Within r²SCAN, Zr3NbW2N6 (Cm) is found to have a D(E) averaged from about 0.4 eV below to about 0.4 eV above EF of 0.273 states/eV per atom.
ordered Sn0.25Ge0.375Si0.375 (Pm) was studied in GGA-PBEsol, where its D(E) averaged from about 0.4 eV below to about 0.4 eV above EF equals 0.099 states/eV per atom.
The neutral N vacancy (V_N) in Ti2CN (R-3m) (supercell size: 28 atoms) was studied in GGA-PBE, where its D(E) averaged from about 0.4 eV below to about 0.4 eV above EF equals 0.303 states/eV per atom.
Within GGA-PBE, Ba substituting for Ag in Ag (Fm-3m) (12.5% Ba) (remark: doubtful: the average over energy may be far from the value at the Fermi level itself, and can even change the other way) is found to have a D(E) averaged from about 0.4 eV below to about 0.4 eV above EF of 0.321 states/eV per atom.
Within PBE+D3, a Bi-on-Sb substitution (Bi_Sb) in SbGaSe2Te (R3m) (1 out of 7) is found to have a D(E) averaged from about 0.4 eV below to about 0.4 eV above EF of 0.183 states/eV per atom.
Within GGA-PBEsol, a Fe-on-Ru substitution (Fe_Ru) in RuIr (P-6m2) (x_Fe = 5.56%) is found to have a D(E) averaged from about 0.4 eV below to about 0.4 eV above EF of 0.954 states/eV per atom, a spin polarisation near the Fermi level of 1.58 %, a net spin magnetisation per cell of 2.72 Bohr magnetons and a highest spin moment of any atom of 2.349 Bohr magnetons.
WVS2Te2 (P3m1) was studied in r2SCAN+rVV10, where its D(E) averaged from about 0.4 eV below to about 0.4 eV above EF equals 0.212 states/eV per atom, its spin polarisation near the Fermi level equals -23.49 % and its highest spin moment of any atom equals 0.934 Bohr magnetons.
Within WC, a neutral Cu interstitial in Ba2FeNbO6 (P4/mmm) (30-atom cell) (remark: not the ground state) is found to have a D(E) averaged from about 0.4 eV below to about 0.4 eV above EF of 0.226 states/eV per atom, a spin polarisation near the Fermi level of -47.93 %, a net spin magnetisation per cell of 12.44 Bohr magnetons and a highest spin moment of any atom of 3.590 Bohr magnetons.
Within GGA-PBE, a neutral C antisite on the N site (C_N) in NbWCN (Pmm2) (supercell size: 32 atoms) is found to have a D(E) averaged from about 0.4 eV below to about 0.4 eV above EF of 0.163 states/eV per atom.
A neutral Se antisite on the S site (Se_S) in MoNbS2Se2 (P-6m2) (supercell size: 24 atoms) was studied in PBE+D3(BJ), where its D(E) averaged from about 0.4 eV below to about 0.4 eV above EF equals 0.395 states/eV per atom.
PbGe2 (P-6m2) was studied in GGA-PBEsol, where its D(E) averaged from about 0.4 eV below to about 0.4 eV above EF equals 0.248 states/eV per atom.
Within PBE+D3, a neutral As vacancy in Al3N2As (Imm2) (30-atom cell) is found to have a D(E) averaged from about 0.4 eV below to about 0.4 eV above EF of 0.108 states/eV per atom.
A neutral Al vacancy (5-fold site) in SrAl4 (I4/mmm) (45-atom cell) was studied in r²SCAN, where its D(E) averaged from about 0.4 eV below to about 0.4 eV above EF equals 0.288 states/eV per atom.
Within r²SCAN, an Y-on-La substitution (Y_La) in LaBi2 (Cmce) (1 out of 8) (remark: doubtful) is found to have a D(E) averaged from about 0.4 eV below to about 0.4 eV above EF of 0.412 states/eV per atom.
Within GGA-PBEsol, a neutral Ga vacancy in CuGaS2 (R-3m) (28-atom cell) is found to have a D(E) averaged from about 0.4 eV below to about 0.4 eV above EF of 0.433 states/eV per atom.
A Hf-on-Si substitution (Hf_Si) in B2 SiRu (1 out of 16) was studied in GGA-PBEsol, where its D(E) averaged from about 0.4 eV below to about 0.4 eV above EF equals 0.177 states/eV per atom.